First-principles data

crystal  case  theory  remark  activation energy Ea (reference: reactants adsorbed separately) [eV]
reaction H₂O* + I* → HI* + OH* on Al-terminated Al₃Ti(110)  -  RPBE//rev-vdW-DF2  a lower minimum lies just before the saddle  0.74
reaction NH3* + Cl* → NH2* + HCl* on Ni/Si-terminated NiSi(010) (axes b < a < c)  -  optB88-vdW//rev-vdW-DF2  the same calculation in rev-vdW-DF2 missed its lab check; a lower minimum lies just before the saddle  1.32
NH₂* + O* → NH* + OH* on Rh(111)  -  r2SCAN+rVV10//rev-vdW-DF2  the same calculation in rev-vdW-DF2 missed its lab check; the slab's lower magnetic state isn't used  1.32
reaction Mo((CH3)3CN)2Cl2* + BH2* → Mo((CH3)3CN)2Cl* + BH2Cl* on Mo(110)  -  rev-vdW-DF2  this method missed its lab check  0.93
reaction Ta(CH₃)₃Cl₂* + H* → Ta(CH₃)₂Cl₂* + CH₄* on Al-terminated Al₃Ta(110)  -  r2SCAN+rVV10//rev-vdW-DF2  the same calculation in rev-vdW-DF2 missed its lab check; an adsorbed state has a lower form, perhaps behind a barrier; a lower minimum lies just before the saddle  0.12
the reaction Al(C2H5)3Cl* + RhCl2* → Al(C2H5)2Cl* + Rh(C2H5)Cl2* on Al/Rh-terminated RhAl(110)  -  r2SCAN+rVV10//rev-vdW-DF2  the same calculation in rev-vdW-DF2 missed its lab check; the saddle is only one stage's, and another may be higher; DFT didn't follow the whole path  0.80
reaction Ni(Me-amd)2* + H* → Ni(Me-amd)* + HMe-amd* on Ni-terminated δ-Ni2Si(100) (axes b < a < c)  HMe-amd: N,N'-dimethylacetamidine, Me-amd: N,N'-dimethylacetamidinate  rev-vdW-DF2  this method missed its lab check; the saddle is only one stage's, and another may be higher; the barrier may be far too high, as the path may not begin at the reactant's lowest pose; DFT didn't follow the whole path  0.89
the reaction CH2CH* + O* → C2H2* + OH* on Co(0001)  -  RPBE//rev-vdW-DF2  -  0.96
ScCl₃* + Al* → ScCl₂* + AlCl* on the Al/Sc-terminated Al₃Sc(111) surface  -  optB88-vdW//rev-vdW-DF2  the same calculation in rev-vdW-DF2 missed its lab check  0.96
CH₃CH* + O* → CH₃C* + OH* on W(110)  -  optB88-vdW//rev-vdW-DF2  the same calculation in rev-vdW-DF2 missed its lab check  1.22
the reaction H2O* + I* → HI* + OH* on Si-terminated hexagonal MoSi2(10-11)  -  RPBE//rev-vdW-DF2  the surface itself rearranges  0.77
reaction Ru(tmm)(CO)3* + O* → Ru(CH2C(CH)CH2)(CO)3* + OH* on Ru(10-11)  tmm: trimethylenemethane  rev-vdW-DF2  this method missed its lab check  1.35